Computed values

With r²SCAN, we obtain for the (001) face of NdRhSi₃ (I4mm) (outermost layer Nd, subsurface Si and, on the other side, outermost layer Rh, subsurface 2 Si) a surface energy γ̄ (mean of top and bottom surfaces) of 1.71 J/m² and an average of the principal surface stresses (mean of both faces, tension positive) of 0.9 N/m.
Calculations on the (121) face of Ca₂Bi₂O₇ (Imma) (outermost layer O, subsurface O and 2 O and, on the other side, outermost layer O, subsurface O and Ca₃BiO₂) with r²SCAN yield a surface energy γ̄ (mean of top and bottom surfaces) of 0.87 J/m² and an average of the principal surface stresses (mean of both faces, tension positive) of 0.8 N/m.
Calculations on the (10-10) surface of La6FeGe2S14 (P3) (ending in S over S, La, GeS, LaS, S, La, S, S and Fe) with r²SCAN yield a surface energy γ̄ (mean of top and bottom surfaces) of 0.63 J/m² and an average of the principal surface stresses (mean of both faces, tension positive) of 1.1 N/m.
Calculations on the (210) face of Mg₆HfS₈ (Fm3̄m) (outermost layer Mg₂HfS₄, subsurface Mg₄S₄ and, on the other side, outermost layer Mg₄S₄, subsurface Mg₂HfS₄) with r²SCAN yield a surface energy γ̄ (mean of top and bottom surfaces) of 0.77 J/m², an occupied surface-state energy referenced to the valence band top of 0.58 eV and an average of the principal surface stresses (mean of both faces, tension positive) of 0.4 N/m.